DD-r²SCAN run on monoclinic HfO2 (P21/c), Nb on Hf's site, net spin 1 μB at charge 0 and 2 μB at charge -1 (remark: such values missed their lab check) finished: photon energy of vertical emission on electron capture at charge 0, if radiative = 0.76 eV, vertical photoionization energy for electron emission from charge state -1 = 2.68 eV